Simulation summary

crystal & system & functional & remark & E$_{VBM}$ − E$_{vac}$ for the upper half of the slab [eV] & lowest unoccupied state in the upper half of the slab, referenced to the vacuum level [eV] \\
\hline
a rearranged form of amorphous Si3N4 with F and NH, after adsorbing 1.7 HF per nm² & 1.16 nm² cell & r²SCAN+rVV10 & a rebuilt layer, which a real surface needn't reach; one patch of a glass that a learned potential made & -6.27 & -1.76 \\